First-principles data

Task: estimate the r²SCAN+rVV10 with HSE06 band edges result for Pm-3m CuAu3(100) on F-43m ZnTe(100) (remark: this method failed a lab check: a barrier's change between two metals on one substrate).
Answer: electron Schottky barrier 1.55 eV and hole Schottky barrier 0.480 eV

Task: estimate the r²SCAN result for amorphous Ga2O3 on 4H-SiC (remark: a learned potential made the glass).
Answer: insulator density 4.99 g/cm^3 and high-frequency dielectric constant of the insulator 3.40

Task: estimate the r²SCAN+rVV10 result for a tetragonal CdAs$_2$ (100)/rhombohedral AlF$_3$ (0001) junction.
Answer: separation work 0.667 J m⁻², shortest nearest-neighbour distance across the interface 2.22 Å and interface dipole Δ -3.07 eV

Q: What does r²SCAN+rVV10 give for a cubic NbN (100)/cubic BN (100) junction?
A: The shortest nearest-neighbour distance across the interface is 1.48 Å and the interface dipole Δ is -1.74 eV.

Q: What does r²SCAN+rVV10 with HSE06 band edges give for monolayer SnSb$_2$Te$_4$ stacked on monolayer MoSe$_2$ (remark: this method failed a lab check: barrier for holes)?
A: The band offset VBM(bottom layer) − VBM(top layer) is -0.601 eV.

Q: What does r²SCAN+rVV10 with HSE06 band edges give for WSi$_2$N$_4$ monolayer/Sc (0001) (remark: this method failed a lab check: a barrier's change between two contacts, against spectra)?
A: The electron Schottky barrier is 0.00837 eV and the hole Schottky barrier is 2.69 eV.

Task: estimate the r²SCAN+rVV10 result for In (101) bonded to ZrSiO$_4$ (101) (zircon type) (remark: this method failed a lab check: a work of adhesion's change between two substrates).
Answer: ideal work of separation (W$_{sep}$) 0.890 J m⁻² and work of adhesion (lesser of the work of separation and twice the metal surface energy) 0.886 J m⁻²

Q: What does r²SCAN+rVV10 give for an orthorhombic CaH$_2$ (001)/tetragonal SnO$_2$ (101) junction?
A: The separation work is 1.83 J m⁻², the shortest nearest-neighbour distance across the interface is 1.80 Å and the interface dipole Δ is -2.71 eV.

Task: estimate the HSE06 with spin–orbit coupling result for MgSe$_{0.125}$S$_{0.875}$/ZnSe$_{0.625}$S$_{0.375}$ grown on ZnS$_{0.125}$Se$_{0.875}$(001).
Answer: band offset CBM(second layer) − CBM(first layer) -0.460 eV, band offset VBM(first layer) − VBM(second layer) -1.23 eV, calculated energy gap of the first layer 4.24 eV and calculated energy gap of the second layer 2.55 eV

Task: estimate the r²SCAN result for hexagonal Laves phase VBe$_2$ (10$\bar{1}$3).
Answer: surface energy γ 2.91 J m⁻²

Q: What does r²SCAN give for the interface between InTc and HfO$_2$ (remark: a learned potential made the glass; this method failed a lab check: effective work function on HfO₂)?
A: The metal gate effective work function is 4.04 eV.

Q: What does r²SCAN+rVV10 give for Fd-3m YRh2(100) on R-3m Sb(0001)?
A: The separation work is 2.39 J m⁻², the shortest nearest-neighbour distance across the interface is 2.54 Å and the contact potential across the interface is -0.562 eV.